PW6B95-D3(BJ)//ωB97X-D3(BJ) gives the gas-phase oxidative addition IrCl3 + N2H4 → Ir(NH2)2Cl3 (remark: the same calculation in ωB97M-V missed its lab check on transition metals' reaction enthalpies; strong spin-orbit coupling is left out) an enthalpy change from reactants to products at 298 K of -271.8 kJ/mol.
optB88-vdW//rev-vdW-DF2 gives the reaction SiH3CH3* → SiH2CH3* + H* on Si-terminated NbSi2(10-12) precovered with 5.2 I per nm² (1.53 nm² cell) (remark: the same calculation in rev-vdW-DF2 missed its lab check on clean surfaces' barriers; the surface itself rearranges; an adsorbed state may be short-lived; the layer rearranges into a higher form than its reference, and a lower one may exist) an intrinsic activation energy of the surface step, from the adsorbed reactant of 0.21 eV.
DD-PBE0 on HSE06 geometries predicts that a ruthenium-for-zirconium substitution (RuZr) in monoclinic zirconium oxide (charge 0, spin 1, about C1 symmetry, nucleus: Zr with 7 O at 2.06 to 2.30 Å, 3.34 Å from the atom with the most spin) (remark: hardly checked against measurements for such a metal; the isotropic part is numerically unsure by about 3 MHz; the isotropic part lacks core polarization) has a ⁹¹Zr Fermi contact term A_iso of -7.67 MHz.
rev-vdW-DF2 gives the band of the skeletal bend at C bonded to two C and N (mixed with the skeletal bend at CH bonded to two C; the 2nd highest in wavenumber of 3 such; one mode per cell) at the reacting site after the step OH* + aniline → NHPh* + H2O on hydroxylated m-HfO2(-111) surface (OH coverage: 2.3 nm⁻² terminal, 2.3 nm⁻² bridging) (simulation cell of 1.3 nm²) (remark: such values missed their lab check in r2SCAN+rVV10; the product may have lower forms) a harmonic normal-mode frequency of 540 cm⁻¹.
r2SCAN molecular dynamics gives one impact of a neutral 25 eV Ar atom on bare Al(100) slab (incidence: normal, impact parameters: 1.06 Å and 1.96 Å (two first-layer Al atoms), slab temperature: 0 K, depth origin: topmost host atom, positive downward) (remark: one trajectory, not a mean) a slab kinetic energy at 1.2 fs of 0.00 eV, a slab kinetic energy at 7.1 fs of 0.00 eV, a slab kinetic energy at 13 fs of 0.00 eV, a slab kinetic energy at 19.1 fs of 0.07 eV, a slab kinetic energy at 25.8 fs of 1.52 eV and a slab kinetic energy at 27.3 fs of 2.67 eV.
rev-vdW-DF2 predicts that adsorbed SiCl4 on NiSi(111) (mixed Ni/Si termination, Ni precoverage 7.8 nm⁻²) (A = 1.16 nm²) (remark: this method missed its lab check on clean surfaces) has an E_ad (negative = bound) of -0.87 eV.
r2SCAN+rVV10 gives the reaction O(surface) + 2 HBr(g) → 2 Br(surface) + H2O(g) on initially clean bixbyite Y2O3(111) with 0.5 O atoms per nm² each replaced by 2 Br (cell area 1.94 nm²) (remark: not checked against measurements) a mean ΔE_rxn from zero up to this coverage of -4.06 eV.
LAK on r2SCAN geometries gives an O atom (bonded to 1 In and 3 Ga; 2.87 Å from the defect) at an O vacancy holding one H (charge -1; as H on metal; the missing O was bonded to 3 Ga and 1 Zn; nearest metals Ga at 1.5 Å, Ga at 1.8 Å, Zn at 2.2 Å, Ga at 2.4 Å and Zn at 3.4 Å) in amorphous 1:4:1 indium-gallium-zinc oxide (remark: such values missed their lab check; a learned potential made the glass; it may ionize in a larger cell; metals trap two of the electrons, and in HSE06 such forms are almost never as stable as charge +1) a C_Q(¹⁷O) of 2.79 MHz.
rev-vdW-DF2 predicts that surface dissociation of HI* to H* + I* on Mo(321) precovered by iodine (6.3 atoms nm⁻²) (A = 1.11 nm²) has a transition-state I–H bond length for the bond being broken of 1.83 Å, a modulus of the imaginary harmonic frequency of the transition structure on a rigid slab of 493 cm⁻¹, a q_Bader(ads) at the TS of -0.16 e and a zero-point energy contribution to the forward activation barrier of -0.07 eV.
transition-state theory on HSE06//r2SCAN+rVV10 gives a single Ir adatom on monolayer MoS2 under 3% of biaxial tension (remark: the same calculation in r2SCAN+rVV10 missed its lab check on barriers; the prefactor is assumed, and may be tenfold off) a rate constant k_hop(25 °C) per path, easiest direction of 81 s⁻¹, a rate constant k_hop(100 °C) per path, easiest direction of 16000 s⁻¹, a rate constant k_hop(250 °C) per path, easiest direction of 6.8e+06 s⁻¹ and a rate constant k_hop(400 °C) per path, easiest direction of 2.1e+08 s⁻¹.
RPBE on rescaled r2SCAN geometries gives the bound P–vacancy pair, with the vacancy on the Ni site, in cubic trinickel aluminide (Ni3Al) (Pm-3m, cubic) (remark: not checked against measurements; run without spin, though r2SCAN would give the crystal moments) a log10 of the vacancy concentration per host atom required to trap 50% of the P at 100 °C of -37.2, a log10 of the vacancy concentration per host atom required to trap 50% of the P at 400 °C of -21.2 and a log10 of the vacancy concentration per host atom required to trap 50% of the P at 800 °C of -13.9.
PBEsol ΔSCF on r2SCAN+rVV10 geometries gives an O atom (bonded to H and C) of intact adsorbed acetic acid on bare 4H-SiC(11-20) (coverage 0.93 per nm²) (remark: not checked against measurements; at best metastable, as a reacted form is lower) an O 1s core-level shift (CLS) from the O with H and C as bonded neighbors in an isolated AcOH molecule of -2.22 eV.
LAK on r2SCAN geometries gives an O atom (bonded to 4 In; 3.67 Å from the defect) at an O vacancy with one H 4.1 Å away (charge -1; as H on metal; the missing O was bonded to 2 Ga and 1 Zn; the metals nearest to the vacant site are In at 2.0 Å, In at 2.1 Å, In at 2.4 Å, Ga at 2.8 Å and Ga at 3.5 Å) in InGaZnO4 (amorphous) (remark: such values missed their lab check; a learned potential made the glass; it may ionize in a larger cell; metals trap two of the electrons, and in HSE06 such forms are almost never as stable as charge +1) a C_Q(¹⁷O) of -1.06 MHz.
rev-vdW-DF2//r2SCAN+rVV10 predicts that the reaction Mg* + 2 Cl* + CNCH3(g) → Mg vacancy + MgCl2(CNCH3)(g) at a top Mg atom (originally bonded to 5 Cl) on MgCl2(10-14) (1.56 nm² cell) (remark: not checked against measurements) has an overall reaction energy per atom removed of 2.04 eV.
r2SCAN ΔSCF predicts that a Zn atom (with a share of the trapped electrons; neighbours O at 1.98, 2.06 and 2.07 Å; nearest metal Zn at 2.45 Å; 1.9 Å from the defect) at an O vacancy (charge 0; the missing O was bonded to 1 In and 3 Zn; nearest metals Zn at 1.8 Å, Zn at 1.9 Å, In at 2.2 Å, Zn at 2.8 Å and Zn at 3.4 Å) in amorphous indium zinc oxide with an atomic In:Zn ratio of 1:3 (remark: not checked against measurements; a learned potential made the glass) has a Zn 2p binding energy relative to the average for zinc in the defect-free film of 0.24 eV.
RPBE ΔSCF on r2SCAN+rVV10 geometries predicts that a Ru atom (bonded to 8 C, and to Cu of the surface) of intact adsorbed RuCpEt(CO)2 on bare Cu(111) (coverage 1.14 per nm²) (remark: not checked against measurements; less sure for a transition metal in a compound) has a core-level Ru 3d5/2 binding-energy shift (relative to Ru bonded to 8 C in gaseous RuCpEt(CO)2, after adding the adsorbate-free surface's work function) of -1.78 eV.
HSE06 on r2SCAN geometries predicts that a Zn atom (bonded to 5 O; 2.94 Å from the defect) at an O vacancy holding one H (charge +1; as H on metal; the missing O was bonded to 2 In and 2 Ga; nearest metals In at 2.1 Å, Ga at 2.2 Å, Ga at 2.4 Å, In at 2.5 Å and Zn at 2.9 Å) in amorphous In-Ga-Zn oxide (In:Ga:Zn = 2:3:1) (remark: such values missed their lab check; a learned potential made the glass; the sign means little, as η is near 1) has a C_Q(⁶⁷Zn) of 10.4 MHz.
r2SCAN+rVV10 gives the reaction OH(surface) + HBr(g) → Br(surface) + H2O(g) on hydroxylated MgO(111) surface (13.1 bridging OH per nm²) after substitution of 9.8 OH per nm² with Br (cell area 0.92 nm²) (remark: not checked against measurements; a rebuilt layer, which a real surface needn't reach) a mean ΔE_rxn from zero up to this coverage of 0.39 eV and a mean reaction energy between 6.6 nm⁻² and this coverage of 0.56 eV.
optB88-vdW//rev-vdW-DF2 gives the decomposition of surface-bound CHCCHCHCO to surface-bound CHCCHCHC and oxygen adatom on Ir(100) (remark: the same calculation in rev-vdW-DF2 missed its lab check) an intrinsic activation energy of the surface step, from the adsorbed reactant of 0.73 eV.
r2SCAN predicts that a Ga atom (bonded to 4 O; 3.80 Å from the defect) at an O vacancy holding two H (charge +2; as one H on metal and a hydroxyl; the missing O was bonded to 2 Ga and 1 Zn; nearest metals Ga at 1.8 Å, Zn at 2.2 Å, Ga at 2.9 Å, Zn at 3.1 Å and Ga at 3.2 Å) in amorphous gallium zinc oxide with an atomic Ga:Zn ratio of 1:1 (remark: such values missed their lab check; a learned potential made the glass) has a C_Q(⁷¹Ga) of -15.1 MHz and an EFG asymmetry parameter η of 0.77.
HSE06 on r2SCAN+rVV10 geometries predicts that wurtzite AlN with Be on 25% of the cation sites and Sn on 25% of the cation sites (stress-free, one quasi-random Al24Be12Sn12N48 cell, lowest unconstrained path found for polarization reversal in 48 formula units) has a calculated energy gap (at the transition state) of 2.73 eV.
ωB97M-V//ωB97X-D3(BJ) predicts that the gas-phase dissociative electron attachment e⁻ + La(NMe2)2(OH) → La(NMe2)(OH) + NMe2⁻ (remark: not checked against measurements) has a thermochemical threshold at 0 K of 2.94 eV.
r2SCAN predicts that an As vacancy near the pseudomorphic In0.5Ga0.5P/GaAs(001) interface (7.7 Å into the GaAs from interface 1, at a site bonded to 4 Ga, Fermi level at the VBM of GaAs, against grey As) (remark: one site in one model; the defect moves or rebonds away from this site; not converged with the cell's size; not checked against measurements) has a formation energy, charge state -2 of 4.91 eV and a formation energy, charge state -3 of 5.42 eV.
HSE06 on r2SCAN geometries predicts that a Ga atom (neighbours O at 1.89, 1.95, 1.95, 1.99 and 2.02 Å; nearest metal Ga at 2.92 Å; 1.82 Å from the defect) at an O vacancy (charge +2; the missing O was bonded to 3 Ga; nearest metals Ga at 1.8 Å, Ga at 1.9 Å, Ga at 2.6 Å, Ga at 3.2 Å and Ga at 3.3 Å) in amorphous Ga-Zn oxide (Ga:Zn = 5:1) (remark: such values missed their lab check; a learned potential made the glass; includes a lasting rearrangement of the glass) has a C_Q(⁷¹Ga) of 30.1 MHz and an EFG asymmetry parameter η of 0.59.